Calculated properties

Si₉O₄N₆ (Cm) / r²SCAN / E_form: -1.62 eV/atom
indium tin telluride (InSnTe₂) (R-3m) / r²SCAN / E_form: -0.31 eV/atom
LiGdMgN2 (P3m1) / r²SCAN / E_form: -1.15 eV/atom
silicon ditelluride (I-42d), spin polarization neglected / r2SCAN+rVV10 / E_form: -0.08 eV/atom
calcium nitride (CaN₇) (C2/m) / r²SCAN / volume: 21.8 Å^3/atom
Mg₂Si₂As₃P (C2) / evGW0 / theoretical energy gap: 2.20 eV
Ti₈Ta₁₇W₇ intermetallic (Fm-3m) / r²SCAN / G: 54 GPa / tensile modulus: 148 GPa
PbZn16Hf15O48 (R3), (10-14) surface / r²SCAN (remark: may be polar) / γ_surf: 1.56 J/m^2
gallium rhodium oxide (Ga₃RhO₆) (Cm) / r²SCAN / E_form: -1.78 eV/atom
BeZrN2 (P3m1) / a learned potential, on a structure that the potential relaxed and DFT didn't / MLIP-relaxed volume (no DFT relaxation): 10.54 Å^3/atom / formation energy from a machine-learning potential on its own relaxed structure without DFT relaxation: -1.306 eV/atom / MLIP energy above competing phases (MLIP-relaxed structure, no DFT relaxation): 193 meV atom⁻¹
ZrCo₄Sn intermetallic (F-43m), double counting: fixed, kelvin: 600 / r2SCAN+DMFT at 600 K with a fixed double counting / percentage of magnetic-ion-derived states at the poorer edge of the DMFT gap E_g, reported as 0 if E_g is zero or set by a wide band: 0.00 %
cesium gadolinium nickel silicide (CsGdNi₄Si₄) (P4/mmm) / r²SCAN / weighted surface energy of the Wulff shape: 0.68 J/m^2 / Wulff area fraction of the main facet family: 55 % / flatness of the Wulff construction: 2.88 / elongation of the equilibrium morphology: 1 / Wulff shape sphericity Ψ: 0.77 / ΔE_f (5 nm particle): -0.342 eV/atom